First-principles data

compound & symmetry & expt. & functional & remark & net spin moment [μB per atom] \\
\hline
Al2CTe & I-42d & - & r2SCAN & - & 0.00 \\
VO & Pmmn & - & r2SCAN & - & 0.00 \\
monoclinic CaNbVO₆ & Cm, #8 & - & r2SCAN+rVV10 & - & 0.00 \\
trigonal Zr₂CSe₂ & P3̄m1, #164 & - & r2SCAN+rVV10 & - & 0.00 \\
AuCu3-type ThSn₃ & Pm3̄m, #221 & - & r2SCAN+rVV10 & - & 0.00 \\
hexagonal Ba₂Au₂GaP & P6̄m2, #187 & - & r2SCAN & - & 0.00 \\
tetragonal LiBO₂ & I4̄2d, #122 & - & PBEsol & - & 0.00 \\
CdAsS3 & C2/m & - & r2SCAN+rVV10 & - & 0.00 \\
C15 YFe₂ & Fd3̄m, #227 & saturation moment per atom = 0.97 μB & PBE & - & 1.05 \\
monoclinic KZnAuCl₄ & C2, #5 & - & r2SCAN+rVV10 & - & 0.00 \\
hexagonal WGaAl₄ & P6₃22, #182 & - & r2SCAN & - & 0.00 \\
Pr3CBr5 & P-1 & - & r2SCAN+rVV10 & 4f moments left out & 0.00 \\
B2 ScRu & Pm3̄m, #221 & - & r2SCAN+rVV10 & - & 0.00 \\
Hf4N5 & I4/m & - & r2SCAN & - & 0.00 \\
rhombohedral SrNiF₆ & R3̄m, #166 & - & r2SCAN & - & 0.00 \\
rhombohedral Ni₂PtIn₅ & R3̄m, #166 & - & r2SCAN & - & 0.00 \\
orthorhombic CHAsO & Pmn2₁, #31 & - & optB86b-vdW & - & 0.00 \\
orthorhombic KSbO₂ & Ama2, #40 & - & r2SCAN+rVV10 & - & 0.00 \\
monoclinic PbI₂ & P2₁/m, #11 & - & r2SCAN+rVV10 & - & 0.00 \\
rhombohedral Ba₃GeSeS₄ & R3m, #160 & - & rev-vdW-DF2 & - & 0.00 \\
tetragonal ScCu₂Ge₂ & I4/mmm, #139 & - & r2SCAN & - & 0.00 \\
CuC4N3 & Ima2 & - & r2SCAN & - & 0.00 \\
trigonal K₃₄Cd₅SiO₂₄ & P31m, #157 & - & r2SCAN & - & 0.00 \\
rhombohedral La₂CBr₂ & R3̄m, #166 & - & HSE06+D3 & - & 0.00 \\
CsTaB2O6 & P-62m & - & r2SCAN & - & 0.00 \\
orthorhombic CaY₂Al₂ & Pmmn, #59 & - & r2SCAN & - & 0.04 \\
BaBr2 & P4/n & - & r2SCAN+rVV10 & - & 0.00 \\
orthorhombic K₃HgZn₂Sb₃ & Cmcm, #63 & - & r2SCAN+rVV10 & - & 0.00 \\
cubic Ca₃SnH & Pm3̄m, #221 & - & r2SCAN & - & 0.00 \\
orthorhombic CsYZnSe₃ & Cmcm, #63 & - & HSE06 & - & 0.00 \\
orthorhombic K₂(NO₂)Cl & Pmc2₁, #26 & - & HSE06+D3 & - & 0.00 \\
NaLiGa2Te4 & I-4 & - & r2SCAN+rVV10 & - & 0.00 \\